Ga vacancy near the interface of Al2O3 on GaN(0001), GaN side of interface 1, the Ga-face (0001) of GaN facing Al₂O₃, 6.1 Å in, 4 N neighbours | HISS (remark: one site in one model; the same calculation in HSE06 missed its lab check) | 0/-1 trap level above the GaN valence band edge 1.79 eV | -1/-2 trap level above the GaN valence band edge 2.27 eV
interstitial hydrogen close to the interface between pseudomorphic Al₀.₂₅Ga₀.₇₅N and GaN(0001), 5.0 Å into the Al0.25Ga0.75N from interface 1, the Ga face, (0001), of GaN against Al0.25Ga0.75N, bonded to 1 Ga + 1 N at charge +1, bonded to 1 Al + 2 Ga at charge -1 | HSE06 hybrid DFT (remark: one site in one model; one charge is only metastable; this method missed its lab check) | +1/0 trap level above the GaN valence band edge 3.68 eV | EC − Et (+1/0, GaN) -0.47 eV | +1/0 trap level above the Al₀.₂₅Ga₀.₇₅N valence band edge 3.85 eV | EC − Et (+1/0, Al₀.₂₅Ga₀.₇₅N) -0.13 eV
Ga dangling bond (backed by three N) with added OH near the interface of SiO2 on the polar faces of GaN, SiO₂/GaN interface 1, gallium-polar (0001) orientation of the GaN, 0.7 Å into the GaN | TASK (remark: one site in one model; a lower structure may be missing; the passivant also bonds to other atoms; the defect moves or rebonds away from this site; the same calculation in HSE06 missed its lab check) | +2/0 trap level above the GaN valence band edge 1.43 eV